Crystal & Space group & Method & Result \\
\hline
BeSr$_{2}$Ba$_{2}$O$_{5}$ & No. 12 & r2SCAN meta-GGA & volume per atom 16.4 Å^3/atom \\
AuBO$_{2}$ & No. 62 & r2SCAN meta-GGA & calculated E$_{g}$ 2.56 eV \\
VMgO$_{2}$ & No. 59 & r²SCAN+U & spin-spiral energy gain over the lowest collinear state 2.3 meV per magnetic atom; magnitude of the spin-spiral wave vector q 475 ° per nm; spin-spiral period 8 angstrom; spin-spiral turn angle between the closest neighbors that turn, measured from collinear alignment 71 degrees \\
dicobalt arsenide (Co$_{2}$As) & No. 62 & r2SCAN meta-GGA & bulk modulus 160 GPa \\
Pd$_{14}$FeHf$_{5}$ & No. 83 & r2SCAN meta-GGA & enthalpy of formation -0.79 eV atom⁻¹ \\
ReOs$_{3}$O$_{8}$ & No. 71 & r2SCAN meta-GGA & magnetization M 0.08 μB/atom \\
AlCd$_{4}$PTe$_{4}$ & No. 4 & r²SCAN+rVV10 & volume per atom 31.5 Å^3/atom \\
ScNbF7 & C2/m & r²SCAN+rVV10 & volume per atom 13.3 Å^3/atom \\
WInO$_{3}$ & No. 221 & r2SCAN meta-GGA & magnetization M 0.00 μB/atom \\
LaBaO$_{2}$ & No. 12 & r2SCAN meta-GGA & magnetization M 0.03 μB/atom \\
nickel ferrite (NiFe$_{2}$O$_{4}$) & No. 12 & r²SCANh & calculated E$_{g}$ 2.49 eV \\
Hf2ON2 & C2/m & HSE06 hybrid DFT & volume per atom 13.8 Å^3/atom \\